Calculated properties

AlCo3Cu2 [No. 38] by MACE-MPA-0 (machine-learned potential) => bulk modulus 144 GPa
In6As5Sb [P3m1] by r²SCAN => bulk modulus 54 GPa
MgS6Zn5 [No. 21] by PET-MAD-S 1.6 (machine-learned potential) => bulk modulus 72 GPa
In2Si [No. 225] by vdW-DF-cx => bulk modulus 46 GPa